Computed values

Calculations on NaCl-type NaI (+2.4% biaxial strain parallel to (001)) with GW (G₀W₀@LDA) yield a calculated band gap Eg of 5.56 eV. When unstrained NaI (Fm-3m) is measured, the band gap is 5.9 eV (300 K, Tl-activated scintillator).
Calculations on BAl7N8 (space group Cm) with PBEsol yield a calculated band gap Eg of 3.97 eV.